First-principles data

Formula & Symmetry & Functional & Calculated lowest direct bandgap [eV] \\
\hline
SnHf$_{3}$O$_{8}$ & #12 & HSE06@PBE & 4.356 \\